DFT results

crystal, theory, remark, result
Ni (111)/Sc2Si2O7 (110), r²SCAN+rVV10, this method failed a lab check: a work of adhesion's change between two substrates, "work of interfacial separation per unit area 1.06 J/m^2; min(W_sep, 2γ_metal) 1.06 J/m^2; wetting angle 125 deg"
P42/mnm MgF2 (100)/Fm-3m PbSe (100), r²SCAN+rVV10, -, interface separation energy 0.25 J/m^2; minimum interfacial distance 2.98 Å; interface dipole 0.04 eV
P4/nmm SrHCl(001) on Pm-3m RbHgF3(100), r²SCAN+rVV10, -, interface separation energy 0.55 J/m^2; minimum interfacial distance 2.46 Å; interface dipole 1.49 eV
Co (0001)/LaInO3 (100), r²SCAN+rVV10, this method failed a lab check: a work of adhesion's change between two substrates, "work of interfacial separation per unit area 1.80 J/m^2; min(W_sep, 2γ_metal) 1.80 J/m^2; wetting angle 107 deg"
4H-SiC (000-1)–Cu2Sb interface, r2SCAN, -, interface energy per unit area 1.65 J/m^2
C2/m TaAs2 (20-1)/P21/c Pb2O3 (10-1), r²SCAN+rVV10 with HSE06 band edges, this method failed a lab check: a barrier's change between two metals on one substrate, electron injection barrier 0.54 eV; hole injection barrier 1.45 eV
F-43m CdS (110)/P2/c Lu2WO6 (001), r²SCAN+rVV10, -, interface separation energy 0.84 J/m^2; minimum interfacial distance 2.11 Å; interface dipole 0.76 eV
SiH/HfNCl van der Waals heterostructure, r²SCAN+rVV10 with HSE06 band edges, -, conduction band offset (top layer relative to the bottom layer) 1.443 eV